Computed values

Crystal & System & Theory & Remark & non-dissociative adsorption energy (negative if bound) [eV] \\
\hline
β-Si3N4(0001) with 6.0 OH and 6.0 NH per nm², carrying the product of Ru(chd)(CO)3 → Ru(chd)(CO)2* + CO & H2 adsorbed, 1.50 nm² cell & optB88-vdW//r2SCAN+rVV10 & not checked against measurements; the reference surface relaxed to a lower form; the slab has a lower form & -0.10 \\
bare Rh(111) & (dimethylamino)trimethylsilane adsorbed, 0.99 nm² cell & r2SCAN+rVV10 & r2SCAN+rVV10's magnetism here may be an artefact & -1.53 \\
hydroxylated monoclinic HfO2(-111), with 2.3 terminal OH and 2.3 bridging OH per nm² & RuO4 adsorbed, 1.31 nm² cell & rev-vdW-DF2//r2SCAN+rVV10 & not checked against measurements & -1.07 \\
bare TiN(100) & tricarbonyl(trimethylenemethane)ruthenium adsorbed on a full inhibitor layer of phenol (bound by phenol → C6H5O* + ½ H2; 5.6 per nm²), less one molecule per cell,, 1.78 nm² cell & optB88-vdW//r2SCAN+rVV10 & not checked against measurements & -0.91 \\